Simulation summary

Al on Hf's site next to Lu on Hf's site in monoclinic HfO2 (P21/c) (charge -1, spin 1/2, about C1 symmetry, nucleus: Hf with 7 O at 2.03 to 2.28 Å, 3.72 Å from the atom with the most spin) was studied in DFT-HSE06 (remark: this charge is never the stable one; the isotropic part lacks core polarization), where its Hf-177 isotropic HFCC equals -3.81 MHz and its dipolar ¹⁷⁷Hf hyperfine coupling constant T (A∥ = a_iso + 2T) equals 1.04 MHz.